DFT results

Within r2SCANh, Mg2SrP2 [P-3m1] is found to have a calculated band gap of 2.3 eV.